DFT results

1. B substituting for Si at the Σ9 (221)[1-10] symmetric tilt grain boundary in diamond-cubic Si, substitution for Si, distance to boundary plane 0.3 Å, q = -1, one solute atom every 1.33 nm²: r²SCAN (remark: not checked against measurements; no finite-size charge correction) ΔE_seg (bulk Si substitutional reference, negative = exothermic segregation) 0.04 eV